Computed values

Task: estimate the r2SCAN+rVV10 result for Ra3PbSe4 [Cmmm].
Answer: calculated Eg^dir (with SOC) 2.09 eV

Task: estimate the r²SCAN result for LiTaO3 [R3m].
Answer: calculated Eg^dir (with SOC) 4.44 eV
In experiments on LiTaO3 (R3c), the smallest direct gap is 4.9 eV (298 K).

Task: estimate the r2SCAN+rVV10 result for MgWO4 [C2/c].
Answer: calculated Eg^dir (with SOC) 4.21 eV
Measurements on MgWO4 (wolframite, P2/c) find a band gap of 4.06 eV (direct, optical absorption).

Task: estimate the r2SCAN+rVV10 result for SbXeF7 [P2_1/c].
Answer: calculated Eg^dir (with SOC) 3.23 eV

Q: What does r2SCAN+rVV10 give for Tl2InI3 [Immm]?
A: The calculated Eg^dir (with SOC) is 1.53 eV.

Q: What does r²SCAN give for Li2Ba6Pb3(P4O13)2(P2O7)2 [P-1]?
A: The calculated Eg^dir (with SOC) is 4.19 eV.

Task: estimate the r2SCAN+rVV10 result for Pb2MgCl6 [P4_2/mnm].
Answer: calculated Eg^dir (with SOC) 3.38 eV

Q: What does r2SCAN+rVV10 give for Mg2TeSe [I-42d]?
A: The calculated Eg^dir (with SOC) is 2.83 eV.